compound	space group	case	method	remark	result
ZrV₃C₄	R3̄m	neutral vanadium vacancy (Vac(V)) (site 1 of 2), pure-element reservoirs, 32-atom supercell	MACE-MPA-0 (machine-learned potential)	-	defect formation energy 5.59 eV
MgAuIn	P6̄2m	-	SCAN+rVV10	-	density of states within about 0.4 eV of the Fermi level 0.299 states/eV per atom
YScIn₂N₄	P2₁/m	-	SOGGA	-	mean electron mass 0.15 electron masses
LaRh₂Zn₃	P6/mmm	neutral rhodium vacancy (VRh), pure-element reservoirs, 36-atom supercell	DFT-PBEsol	-	defect formation energy 1.42 eV
L12 SnNi3	Pm-3m	-	DFT-PBEsol	-	bulk modulus 189 GPa
Co2Al5	P63/mmc	Sn substituting for Co (12-fold site), 1 in 8	AM05	-	density of states within about 0.4 eV of the Fermi level 0.382 states/eV per atom
Y₆As₂PTe₃	P1̄	neutral phosphorus-on-arsenic antisite (PAs), supercell of 36 atoms	DFT-HSE06	-	density of states within about 0.4 eV of the Fermi level 0.302 states/eV per atom
La₂Pd₄AgGa₃	P4̄m2	-	HISS	doubtful: the k-mesh, or the interpolation on it, may be too coarse	density of states within about 0.4 eV of the Fermi level 0.431 states/eV per atom